[HISS] O₆PbSnSr₂ (space group P2₁/c), (010) surface, 8.8 Å thick film: computed band-gap energy = 2.8 eV
[DFT-HSE06] AlCaHSi (space group P3m1), (112̄0) surface, 8.2 Å thick film: computed band-gap energy = 1.0 eV